First-principles data

- c-BN (001)–ZrGe₂ interface: r2SCAN with HSE06 band edges (remark: this method failed its lab check) n-SBH 2.93 eV, p-SBH 2.86 eV
- Re (10-10)/HfS₂ monolayer junction: r2SCAN+rVV10 with HSE06 band edges (remark: the sheet didn't stay whole; this method failed a lab check: a barrier's change between two contacts, against spectra) n-SBH 0.542 eV, p-SBH 1.511 eV
- AlN (0001)–K interface: r2SCAN with HSE06 band edges (remark: this method failed its lab check) n-SBH 1.63 eV, p-SBH 3.98 eV
- GaSb (001)–Zr₃Cu₄Si₂ interface: r2SCAN with HSE06 band edges (remark: this method failed its lab check) n-SBH 0.41 eV, p-SBH 0.13 eV
- hexagonal Pd₂Si (11-21) on a cubic AlSb (110) substrate: r2SCAN+rVV10 with HSE06 band edges (remark: this method failed a lab check: a barrier's change between two metals on one substrate) n-SBH 0.99 eV, p-SBH 0.57 eV
- Ni(111) on Li2O(110) (antifluorite structure): r2SCAN+rVV10 with HSE06 band edges n-SBH 3.61 eV
- Fm-3m Pt(110) on Fd-3m La2Zr2O7(110): r2SCAN+rVV10 with HSE06 band edges (remark: this method failed a lab check: a barrier's change between two metals on one substrate) n-SBH 2.43 eV, p-SBH 3.12 eV
- cubic Cu₃Au (111) on a rhombohedral In₆WO₁₂ (0001) substrate: r2SCAN+rVV10 with HSE06 band edges (remark: this method failed a lab check: a barrier's change between two metals on one substrate) n-SBH 0.27 eV, p-SBH 3.45 eV